Computed values

1. the reaction Ru(EtCp)(dmpd)* + H* → Ru(EtCp)* + Hdmpd* on Ru(10-15), Hdmpd: 2,4-dimethyl-1,3-pentadiene, dmpd: 2,4-dimethylpentadienyl: optB88-vdW//rev-vdW-DF2 (remark: the same calculation in rev-vdW-DF2 missed its lab check; the barrier may be far too high, as the path may not begin at the reactant's lowest pose; only an estimate, as no saddle converged) activation barrier from the separately adsorbed reactants 1.78 eV